Computed values

V_O + N near the interface of a-Al2O3 on a-In3GaZn2O8, 2.6 Å into the a-In3GaZn2O8 from interface 1
functional: r²SCAN
remark: one site in one model; the defect moves or rebonds away from this site; a lower structure may be missing; includes a wider rearrangement of the stack; not checked against measurements
passivation reaction energy (negative if exothermic) exchanging atoms with N2 molecules (Fermi level at mid-gap of amorphous In3GaZn2O8): 2.23 eV
passivation reaction energy (negative if exothermic) from NH3, releasing 3/2 H2 (Fermi level at mid-gap of amorphous In3GaZn2O8): 3.22 eV